Simulation summary

formula & symmetry & theory & E_form [eV/atom] \\
\hline
Hf3STe5 & R3 & rVV10 & -0.91 \\